DFT results

crystal, space group, method, remark, orientationally averaged effective hole mass (harmonic average) [m0]
intermetallic Cs2K2BeBi2, R3m, DFT (r2SCAN), doubtful, 1.903